compound & space group & case & method & remark & axial ¹⁹³Ir hyperfine coupling b (A∥ = a + 2b) [MHz] \\
\hline
quartz (SiO$_2$) & P3$_2$21, No. 154 & Ir dopant on a Si site, charge -3, spin 1, about C1 symmetry, nucleus: Ir with 4 O at 1.91 to 2.18 Å and 1 Si at 2.23 Å, part of the defect and with the most spin & r2SCAN on HSE06 geometries & transition-metal guests' couplings missed their lab check; the ground state is unsure; the orbital term is left out, and may be large; the isotropic part lacks core polarization; in a test radical the isotropic part was over 25% off the all-electron value & -12.0 \\
Si-I & - & Ir interstitial defect, charge 0, spin 1/2, about Cs symmetry, nucleus: Ir with 6 Si at 2.33 to 2.44 Å, part of the defect, 2.33 Å from the atom with the most spin & PBEsol on HSE06 geometries & transition-metal guests' couplings missed their lab check; the orbital term is left out, and may be large; the isotropic part lacks core polarization & -2.72 \\
InGaZnO$_4$ & P2/m, No. 10 & Ir dopant on a Ga site, Ga and Zn ordered in rows, charge +1, spin 1/2, about Cs symmetry, nucleus: Ir with 5 O at 1.89 to 2.06 Å, part of the defect and with the most spin & PBEsol on HSE06 geometries & transition-metal guests' couplings missed their lab check; the orbital term is left out, and may be large; the isotropic part lacks core polarization & -23.3 \\